| Formula | Symmetry | System | Method | Unit-cell edge length a [angstrom] | Cell parameter along the b axis [angstrom] | Unit cell dimension c [angstrom] | Theoretical density [g/cm^3] | Average nearest-neighbor distance ⟨d_NN⟩ [angstrom] | Minimum distance from Sn to its nearest neighbors [angstrom] |
|---|---|---|---|---|---|---|---|---|---|
| Ti₃SnO₈ | C2/m, No. 12 | +2.4% biaxial strain in the (001) plane | LDA | 9.407 | 6.125 | 4.473 | 5.029 | 1.962 | 2.030 |